Calculations on MgAl2P2 (P63/mmc) with HSE06 yield a calculated band gap of 0.24 eV.
Calculations on ScIrSi (Pnma) with r2SCAN, from the Fermi surface yield a mean intraband plasma frequency of 1.91 eV.
With HSE06, we obtain for orthorhombic Na2SrZnSb2 (No. 31) a calculated smallest direct gap of 1.01 eV.
Calculations on trigonal CaI2 (No. 164) with HSE06 yield a calculated band gap of 4.55 eV. As measured, it has a band gap of 6.0 eV.